First-principles data

Ir4La2SbSn3 in C222; PBEsol; a-axis length 6.344 Å; b-axis length 6.353 Å; cell parameter along the c axis 10.67 Å
Co5Mo in P-62m, (10-10) face, 11.3 Å thick; vdW-DF2; total magnetic moment per atom 0.7 μ_B/atom
HfP2Sb2Zr3 in P3m1; PET-OMat-S (machine-learned potential); enthalpy of formation -1.1 eV atom⁻¹
HfN4SrZr2 in R3m, point defect V_Sr⁰, vs. pure elements, 32 atoms/cell; r²SCAN; defect formation enthalpy ΔH_f 1.0 eV
Ba5Mg4In4 in C2/m; PBEsol (remark: doubtful: it relaxed to a cell whose proportions differ from the given one's by over 8%); density of states within about 0.4 eV of the Fermi energy 0.819 states/eV per atom; G_VRH 7.49 GPa; modulus of elasticity (Hill average) 20.53 GPa; elastic stiffness constant C11 29.28 GPa; elastic stiffness constant C12 25.13 GPa; elastic stiffness constant C13 20.98 GPa
In6TeS2Se3 in P3m1; rVV10; enthalpy of formation -0.5 eV atom⁻¹
FeCuBi2O6 in R3, neutral Bi vacancy (site 2 of 2), 40-atom cell, from the pure elements; r2SCAN+rVV10 (remark: not the ground state; doubtful: it includes the strain energy of another functional's geometry); defect formation enthalpy ΔH_f 6.2 eV
As2Cu3O8 in P-1, point defect Bi_As, site fraction 1/4; PBEsol+DMFT (remark: not the ground state); largest persistent d-electron local moment in the paramagnet 0.897 μ_B; maximum instantaneous local moment of a d shell 0.964 μ_B
MoS6Se2Ta3 in Imm2, point defect Se_i⁰, 24-atom simulation cell; rVV10; density of states within about 0.4 eV of the Fermi energy 0.384 states/eV per atom
C7Ta5Ti2 in R-3m, point defect Zr_Ti, with 25% zirconium; r²SCAN; density of states within about 0.4 eV of the Fermi energy 0.281 states/eV per atom
As2O3 in C2, sheet, 2-layer-thick film; LDA; IP 6.1 eV
LiH3N3C3O3Cl in R3m, Se substituting for Cl, 1 in 4; PBEsol; total spin moment m_s of the cell 1 μ_B; largest local magnetic moment (spin contribution) 0.407 μ_B